Calculations on In4 Pd1 Sr1 in P21/m with optB88-vdW yield a density of states within about 0.4 eV of the Fermi level of 0.412 states/eV per atom.

Calculations on neutral H_i in Al4 Ba1 O8 Sr1 in Imm2 (28-atom supercell) with AM05 yield a net spin moment of the cell of 0.958 μB and a largest spin moment on one atom of 0.115 μB.

With PBEsol, we obtain for As substituting for S (2-fold site) in SrB2S4 in R-3 (1 in 24) a calculated widest gap near the Fermi level of 1.599 eV and a calculated gap between filled and empty levels of 0.351 eV.

Calculations on the (11-20) surface plane of Cu2 Ge1 Sn1 Y2 in P3m1 (8.7 Å thick film) with r2SCAN yield a mean distance to the nearest neighbour of 2.628 Å, a distance between the film's outermost nuclei of 7.141 Å and a shortest distance between two atoms of 2.497 Å.

Calculations on Ga6 S1 Se3 Te2 in Cm with r2SCAN+D3(BJ) yield a formation energy of -0.6 eV per atom.

Calculations on the (110) surface plane of Pt2 Ta1 in I4/mmm (7.2 Å thick film) with r2SCAN yield a mean distance to the nearest neighbour of 2.686 Å, a distance between the film's outermost nuclei of 4.652 Å and a shortest distance between two atoms of 2.676 Å.

With HSE06, we obtain for N_O (site 1 of 3) in iron(II) selenate in Pmn21 (x_N = 3.12%) (remark: not the ground state) a calculated gap between filled and empty levels of 1.408 eV, a net spin moment of the cell of 33 μB and a largest spin moment on one atom of 4.106 μB.

With rVV10, we obtain for Hf2 Te6 Ti1 in R-3 a bulk modulus of 30 GPa.

With HISS, we obtain for Ba2S in P4/nmm a density of states within about 0.4 eV of the Fermi level of 0.627 states/eV per atom.

With PBEsol, we obtain for a neutral Ni vacancy (next to 2 Au and 6 Sn) in InAuNiSn in P3m1 (36-atom cell, from the pure elements) a formation energy of 0.9 eV.

With HSE06, we obtain for Pd3 Se1 in Cmcm (remark: doubtful: it includes the strain energy of another functional's geometry) a formation energy of -0.4 eV per atom.

With HSE06, we obtain for a neutral Se vacancy (site 2 of 2) in BeZnSe2 in Pmc21 (32-atom cell) a mean outward shift of the defect site's first shell of neighbours of -0.092 Å and a largest shift of a host atom of 0.663 Å.

Calculations on the (110) surface plane of L21 TiPd2In (4.5 Å thick film) with MS-B86bl yield a density of states within about 0.2 eV of the Fermi level of 0.974 states/eV per atom.

With LDA, we obtain for Mo_V (site 1 of 9) in Te8 V9 in P1 (sublattice concentration 1/18) (remark: doubtful: it includes the strain energy of another functional's geometry) a substitution energy of 0.4 eV.

Calculations on the (110) surface plane of Al1 Cu1 Ir1 Ti1 in F-43m (10.7 Å thick film) with vdW-DF-cx yield a density of states within about 0.2 eV of the Fermi level of 0.683 states/eV per atom.

Calculations on the (100) surface of CaPdAuAg in I-4m2 (6.3 Å film) with PET-OMat-S (machine-learned potential) yield a surface energy of 0.8 J/m².

Calculations on Nb2MoSe6 in C2/m with r2SCAN+D3(BJ) (remark: doubtful: the k-mesh, or the interpolation on it, may be too coarse) yield a density of states within about 0.2 eV of the Fermi level of 0.285 states/eV per atom.

With PBEsol, we obtain for neutral V_Sr in As4 Ca3 P2 Sr3 in P-62m (36-atom supercell) (remark: doubtful) a net spin moment of the cell of 0.479 μB and a largest spin moment on one atom of 0.029 μB.

Calculations on the (10-11) surface plane of alpha-boron in R-3m (4.0 Å thick film) with PBEsol yield a surface energy of 2.5 J/m².

With PBEsol, we obtain for Pb_Ti in Hf1 N1 Ti2 in Cmmm (sublattice concentration 1/18) a density of states within about 0.4 eV of the Fermi level of 0.593 states/eV per atom.

With HSE06, we obtain for the (100) surface plane of ordered ZnS0.6Se0.4 in Imm2 (3.9 Å thick film) an electron affinity of 2.9 eV.

Calculations on O substituting for N (site 2 of 3) in Ti4V2C3N3 in P3m1 (16.7% O) with TM yield a density of states within about 0.4 eV of the Fermi level of 0.457 states/eV per atom.

Calculations on Sb_Cr in Cr1 Ta2 in I4/mmm (sublattice concentration 1/9) with r2SCAN yield a lattice constant a of 3.152 Å, a lattice constant c of 9.803 Å, a mean distance from the doped site to its 8 nearest neighbours of 2.783 Å and a change in volume per atom of 2.593 %.

Calculations on AuAsO3 in C2/m with HSE06 yield a calculated widest gap near the Fermi level of 0.394 eV and a calculated gap between filled and empty levels of 0.394 eV.